Computed values

C14 TiFe₂ (101̄0), outermost layer Ti₂Fe, subsurface 2 Fe by r2SCAN -> perpendicular relaxation of the outermost titanium atoms away from the slab's central plane -0.15 Å, perpendicular relaxation of the outermost iron atoms away from the slab's central plane 0.09 Å
Heusler Ru₂MnSn (100), outermost layer a half-occupied layer of Ru, subsurface MnSn by r2SCAN -> perpendicular relaxation of the outermost ruthenium atoms away from the slab's central plane -0.19 Å
stannite CuZn₂InS₄ (101) [I4̄2m], outermost layer a half-occupied layer of Cu, subsurface S by r2SCAN -> perpendicular relaxation of the outermost copper atoms away from the slab's central plane -0.86 Å
ZnCrF₆ (0001) [R3̄], outermost layer a half-occupied layer of Zn, subsurface 3 F by r2SCAN+U -> perpendicular relaxation of the outermost zinc atoms away from the slab's central plane -2.04 Å
ThOs₂B₂ (010) [Fddd], outermost layer B, subsurface ThOs₂ by r2SCAN -> perpendicular relaxation of the outermost boron atoms away from the slab's central plane -0.17 Å
C15 LaRu₂ (111), outermost layer a half-occupied layer of Ru, subsurface La by r2SCAN -> perpendicular relaxation of the outermost ruthenium atoms away from the slab's central plane -0.50 Å
SrMg₄Ga (112) [Cmcm], outermost layer Mg, subsurface Ga by r2SCAN -> perpendicular relaxation of the outermost magnesium atoms away from the slab's central plane -0.05 Å
SrP₃ (100) [C2/m], outermost layer P, subsurface 2 P by r2SCAN -> perpendicular relaxation of the outermost phosphorus atoms away from the slab's central plane -0.29 Å
Hf₈C₄N (0001) [R3̄m], outermost layer a half-occupied layer of N, subsurface 4 Hf by r2SCAN -> perpendicular relaxation of the outermost nitrogen atoms away from the slab's central plane -0.32 Å
B2 CoSi (110), outermost layer CoSi, subsurface CoSi by r2SCAN -> perpendicular relaxation of the outermost silicon atoms away from the slab's central plane 0.07 Å, perpendicular relaxation of the outermost cobalt atoms away from the slab's central plane -0.12 Å
InGaS₃ (010) [Cmc2₁], outermost layer S, subsurface S and Ga by r2SCAN+rVV10 -> perpendicular relaxation of the outermost sulfur atoms away from the slab's central plane -0.01 Å
NiAs-type NiTe [P63/mmc], (0001) surface, ending in half a plane of Te over Ni by r2SCAN -> perpendicular relaxation of the outermost tellurium atoms away from the slab's central plane -0.07 Å
Sc7Ga3N2 [Cmmm], (010) surface, ending in Sc over Ga by r2SCAN -> perpendicular relaxation of the outermost scandium atoms away from the slab's central plane -0.01 Å
SrAl₂SiO₃N₂ (011) [P2₁2₁2₁], outermost layer O, subsurface SrO by r2SCAN -> perpendicular relaxation of the outermost oxygen atoms away from the slab's central plane -0.06 Å
Fe₇Co (101̄1) [R3̄m], outermost layer a half-occupied layer of Fe, subsurface Fe, Fe, Fe and Co by r2SCAN -> perpendicular relaxation of the outermost iron atoms away from the slab's central plane -0.09 Å
RhSbS (110) [P2₁3], outermost layer S, subsurface Rh by r2SCAN -> perpendicular relaxation of the outermost sulfur atoms away from the slab's central plane -0.23 Å
BaAgSb (101̄1) [P6₃/mmc], outermost layer a half-occupied layer of Ba, subsurface Ag by r2SCAN+rVV10 -> perpendicular relaxation of the outermost barium atoms away from the slab's central plane -0.34 Å
GdNbO₄ (001) [I4₁/a], outermost layer 2 O, subsurface GdNb by r2SCAN -> perpendicular relaxation of the outermost oxygen atoms away from the slab's central plane -0.09 Å
CrPSe₃S (001) [C2/m], outermost layer 2 Se, subsurface Se by r2SCAN+rVV10 -> perpendicular relaxation of the outermost selenium atoms away from the slab's central plane 0.02 Å
CaBe₂As₂ (101̄1) [P3̄m1], outermost layer Be, subsurface As by r2SCAN -> perpendicular relaxation of the outermost beryllium atoms away from the slab's central plane -0.56 Å
Ba₃AlO₅ (001) [I4/mcm], outermost layer a half-occupied layer of Ba₂O, subsurface 2 O by r2SCAN -> perpendicular relaxation of the outermost barium atoms away from the slab's central plane -0.19 Å, perpendicular relaxation of the outermost oxygen atoms away from the slab's central plane -0.27 Å
MgCrO4 [C2/m], (110) surface, ending in half a plane of O over half a plane of O and Cr by r2SCAN -> perpendicular relaxation of the outermost oxygen atoms away from the slab's central plane 0.04 Å
SrMgPd (101) [Pnma], outermost layer SrPd, subsurface Sr by r2SCAN -> perpendicular relaxation of the outermost palladium atoms away from the slab's central plane -0.34 Å, perpendicular relaxation of the outermost strontium atoms away from the slab's central plane 0.13 Å
Ca₂SiF₈ (001) [C2/m], outermost layer Ca, subsurface 3 F by r2SCAN -> perpendicular relaxation of the outermost calcium atoms away from the slab's central plane -0.29 Å